Calculated properties

MgHf4S8 [C2/m], neutral missing hafnium atom (VHf) (site 2 of 2), 26 atoms per supercell by HSE06 -> average DOS within approximately ±0.4 eV of the Fermi level 0.001 states/eV per atom
WIrRh [P21/m], (010) face, t_film = 4.3 Å by mBEEF -> work function Φ 5.1 eV
ordered CdSe0.25Te0.75 [Amm2] by HSE06 -> computed band-gap energy 1.2 eV
ordered WS1.5Se0.5 [Pc], neutral interstitial tungsten (W_i), 48-atom supercell, referenced to the pure elements by optB86b-vdW (remark: doubtful: it includes the strain energy of another functional's geometry) -> formation energy E_f 5.1 eV